Formula & Space group & Method & Result \\
\hline
Sn$_{2}$TaZr$_{3}$ & P$\bar{3}$m1, no. 164 & r²SCAN & density 9.004 g/cm3; average distance from each atom to its closest neighbor 2.920 angstrom; lattice parameter a 4.970 angstrom; c 5.967 angstrom; mean Zr-site bond distance (CN = 14) 3.241 angstrom \\
P$_{2}$Y$_{3}$ & R$\bar{3}$m, no. 166 & r²SCAN & density 4.135 g/cm3; average distance from each atom to its closest neighbor 2.765 angstrom; lattice parameter a 3.972 angstrom; c 28.98 angstrom; mean P-site bond distance (CN = 6) 2.791 angstrom \\
Co$_{8}$W & I4/mmm, no. 139 & r²SCAN & density 10.70 g/cm3; average distance from each atom to its closest neighbor 2.460 angstrom; lattice parameter a 7.550 angstrom; c 3.567 angstrom; mean Co-site bond distance (CN = 12) 2.515 angstrom \\
Sb4SSe5 & C2/m & r²SCAN & density 5.208 g/cm3; average distance from each atom to its closest neighbor 2.650 angstrom; lattice parameter a 18.43 angstrom; lattice parameter b 4.053 angstrom; c 7.946 angstrom; angle between the a and c axes of the conventional cell 100.9 deg \\
Sn$_{2}$Se$_{3}$ (tin sesquiselenide) & R$\bar{3}$m, no. 166 & rVV10 & density 5.636 g/cm3; average distance from each atom to its closest neighbor 2.789 angstrom; lattice parameter a 4.004 angstrom; c 60.39 angstrom; first-shell ⟨d⟩ at the Se site 2.984 angstrom \\
Cu$_{4}$Sb$_{4}$Sr & I4/m, no. 87 & PBEsol & density 7.121 g/cm3; average distance from each atom to its closest neighbor 2.571 angstrom; lattice parameter a 9.107 angstrom; c 4.660 angstrom; mean Cu-site bond distance (CN = 4) 2.639 angstrom \\
HfPtS$_{8}$TiZr & P2/m, no. 10 & r2SCAN+rVV10 & density 5.108 g/cm3; average distance from each atom to its closest neighbor 2.449 angstrom; lattice parameter a 6.065 angstrom; lattice parameter b 3.568 angstrom; c 11.55 angstrom; angle between the a and c axes of the conventional cell 90.72 deg \\
IrPd$_{3}$ & Pm$\bar{3}$m, no. 221 & r²SCAN & density 14.43 g/cm3; average distance from each atom to its closest neighbor 2.751 angstrom; lattice parameter a 3.890 angstrom; mean Pd-site bond distance (CN = 12) 2.751 angstrom \\
Fe$_{2}$Lu$_{2}$O$_{3}$Se$_{2}$ & I4/mmm, no. 139 & PBEsol & density 8.439 g/cm3; average distance from each atom to its closest neighbor 2.192 angstrom; lattice parameter a 3.798 angstrom; c 18.21 angstrom; mean Lu-site bond distance (CN = 4) 2.185 angstrom \\
Ag$_{3}$Sr & P6$_{3}$/mmc, no. 194 & r²SCAN & density 6.966 g/cm3; average distance from each atom to its closest neighbor 2.903 angstrom; lattice parameter a 4.721 angstrom; c 10.15 angstrom; shortest Ag nearest-neighbor distance 2.804 angstrom \\
Sr2AgGa & R3m & r²SCAN & density 4.047 g/cm3; average distance from each atom to its closest neighbor 2.993 angstrom; lattice parameter a 4.607 angstrom; c 23.63 angstrom; mean Ag-site bond distance (CN = 3) 2.660 angstrom \\
Hf$_{4}$Sn$_{5}$Zn$_{2}$ & P2/m, no. 10 & r²SCAN & density 10.28 g/cm3; average distance from each atom to its closest neighbor 2.809 angstrom; lattice parameter a 7.632 angstrom; lattice parameter b 3.111 angstrom; c 9.783 angstrom; angle between the a and c axes of the conventional cell 90.26 deg \\